First-principles data

r2SCAN gives Zr2Fe (I4/mcm) a D_calc of 6.94 g/cm^3, a cohesive energy per atom of 5.34 eV per atom and a density of states at the Fermi level of 1.248 per eV per atom. r2SCAN gives Ti7B10C2 (R-3m) a D_calc of 4.61 g/cm^3, an E_hull (compound itself excluded from the hull) of 7 meV/atom, a cohesive energy per atom of 6.87 eV per atom and a density of states at the Fermi level of 0.14 per eV per atom.